First-principles data

Crystal & Symmetry & Method & Remark & Result \\
\hline
B2 ScAl & - & r2SCAN meta-GGA & - & elastic constant (C11) 100 GPa; elastic constant (C12) 72.7 GPa; elastic constant (C44) 100 GPa \\
SrCa$_2$Cu$_9$ & R$\bar{3}$m & r2SCAN meta-GGA & - & states at the Fermi level 0.41 per eV per atom \\
La$_3$Ni$_2$In$_7$ & Cmmm & r2SCAN meta-GGA & - & elastic constant (C11) 130 GPa; elastic constant (C12) 53.2 GPa; elastic constant (C13) 25.9 GPa; elastic constant (C22) 108 GPa; elastic constant (C23) 53.3 GPa; elastic constant (C33) 115 GPa \\
C21H16O & P-1 & r²SCAN+rVV10 & - & mean Bader charge (C) 0.02 e; mean Bader charge (H) 0.05 e; mean Bader charge (O) -1.16 e \\
FeRh$_4$Zn$_3$ & Pmmm & r2SCAN meta-GGA & - & elastic constant (C11) 277 GPa; elastic constant (C12) 161 GPa; elastic constant (C13) 162 GPa; elastic constant (C22) 330 GPa; elastic constant (C23) 106 GPa; elastic constant (C33) 327 GPa \\
Cs$_2$Pm$_2$PaSe$_6$ & C2/m & r²SCAN+rVV10 & 4f levels left out & energy above hull 0.0 meV/atom; density 5.26 g/cm³; net moment without 4f moments 1 μB per formula unit; formation energy with spin-orbit coupling -1.918 eV/atom \\
C$_{24}$H$_{38}$N$_6$O$_4$P$_2$PdS$_4$ & P$\bar{1}$ & r²SCAN+rVV10 & - & electron effective mass 8.00 m_e \\
Mn$_3$O$_2$(BO$_3$) & Pbam & r²SCAN+U & - & gap slope with pressure 6.6 meV/GPa; computed gap slope with log volume -1.07 eV; computed least direct gap slope with log volume -0.86 eV; log moment slope with log volume 0.17; hydrostatic bulk modulus 161 GPa \\
ZrTa$_2$Mn$_3$ & P4/mmm & r2SCAN meta-GGA & - & bulk modulus 209 GPa \\
BaAl2TiO6 & C2/c & r2SCAN meta-GGA & - & gap slope with pressure 32.7 meV/GPa; computed gap slope with log volume -3.76 eV; computed least direct gap slope with log volume -3.99 eV; hydrostatic bulk modulus 115 GPa \\
Ba3InRuIrO9 & P63mc & r2SCAN meta-GGA & - & computed least direct gap slope with log volume -1.13 eV; log moment slope with log volume 2.34; hydrostatic bulk modulus 128 GPa \\
MgTh$_8$S$_{17}$ & C2/m & r2SCAN meta-GGA & - & mean Bader charge (Mg) 1.70 e; mean Bader charge (Th) 2.40 e; mean Bader charge (S) -1.23 e \\
NbCoAl$_2$ & P4/mmm & r2SCAN meta-GGA & - & largest spin moment within a sphere 0.80 μB \\
La$_2$NiGa$_4$Sn$_2$ & I4/mmm & r2SCAN meta-GGA & - & width of hyperbolic range 0.00 eV; mean interband ε2 from 800 to 2500 nm 50 \\
La$_2$Pt$_3$Zn$_4$In & P$\bar{4}$m2 & r2SCAN meta-GGA & - & computed band gap 0.00 eV \\
La$_2$CuAsS$_5$ & Cmc2$_1$ & r2SCAN meta-GGA & - & electron effective mass 0.88 m_e \\